Simulation summary

Crystal	Space group	Case	Method	Gadolinium isomer shift δIS (rel. to source in SmPd3 matrix) [mm/s]	Gd quadrupole interaction eQV_zz [mm/s]	Vzz(Gd) [×10²¹ V/m²]	EFG asymmetry parameter η at the Gd site
AlB2-type GdB2	-	Mössbauer hyperfine parameters of 155Gd	r²SCAN	0.34	-3.34	-7.59	0.00
rhombohedral Ba6Gd2W3O18	R-3m, No. 166	Mössbauer hyperfine parameters of 155Gd	r²SCAN	0.44	0.59	1.33	0.00
GdNi5Si3	Pnma	155Gd Mössbauer spectrum	r²SCAN	0.45	2.11	4.80	0.09
orthorhombic Gd2Ir2Cu	Immm, No. 71	Mössbauer hyperfine parameters of 155Gd	r²SCAN	0.13	-5.86	-13.3	0.86
tetragonal GdCo2Si2	I4/mmm, No. 139	Mössbauer hyperfine parameters of 155Gd	r²SCAN	0.47	-2.11	-4.79	0.00
GdPt2InSi	P4/nmm	155Gd Mössbauer spectrum	r²SCAN	0.55	4.55	10.3	0.01
GdAuSe2	P-421m	155Gd Mössbauer spectrum	r²SCAN	0.56	-2.89	-6.56	0.66
trigonal Gd2SiAt2	P-3m1, No. 164	Mössbauer hyperfine parameters of 155Gd	r2SCAN+rVV10	0.50	0.06	0.134	0.83
tetragonal RaGdB12	P4/mmm, No. 123	Mössbauer hyperfine parameters of 155Gd	r²SCAN	0.87	-0.28	-0.64	0.88
Gd2Ni2In	Cmmm	155Gd Mössbauer spectrum	r²SCAN	0.22	-1.31	-2.98	0.46
Ru-1212 (Sr2GdCu2RuO8)	P4/mmm, No. 123	Mössbauer hyperfine parameters of 155Gd	r²SCAN	0.56	-2.56	-5.81	0.00
CeGd2TaO7	Cmcm	155Gd Mössbauer spectrum	r²SCAN	0.53	-7.70	-17.5	0.90
CsGdP4O12	P21/c	155Gd Mössbauer spectrum	r²SCAN	0.62	5.22	11.9	0.76
monoclinic RbGdW2O8	C2/c, No. 15	Mössbauer hyperfine parameters of 155Gd	r²SCAN	0.57	5.43	12.3	0.48
orthorhombic GdCrON	Pca21, No. 29	Mössbauer hyperfine parameters of 155Gd	r²SCAN	0.48	5.41	12.3	0.79
hexagonal Gd3RhAl3Ge2	P-62m, No. 189	Mössbauer hyperfine parameters of 155Gd	r²SCAN	0.41	1.89	4.30	0.09
monoclinic Rb2GdGaSi4O12	C2/c, No. 15	Mössbauer hyperfine parameters of 155Gd	r²SCAN	0.55	10.21	23.2	0.41
rhombohedral GdHIF	R-3m, No. 166	Mössbauer hyperfine parameters of 155Gd	r2SCAN+rVV10	0.63	1.12	2.55	0.01
cubic GdMg2	Fd-3m, No. 227	Mössbauer hyperfine parameters of 155Gd	r²SCAN	0.31	2.93	6.66	0.00
tetragonal CeGdO2Te	I4mm, No. 107	Mössbauer hyperfine parameters of 155Gd	r²SCAN	0.54	7.07	16.1	0.04
hexagonal GdReH9	P63/mmc, No. 194	Mössbauer hyperfine parameters of 155Gd	r²SCAN	0.89	-7.08	-16.1	0.08
tetragonal Gd2Pd2In	P4/mbm, No. 127	Mössbauer hyperfine parameters of 155Gd	r²SCAN	0.26	2.70	6.13	0.03
tetragonal CaGd2S2F4	I4/mmm, No. 139	Mössbauer hyperfine parameters of 155Gd	r²SCAN	0.61	1.72	3.90	0.01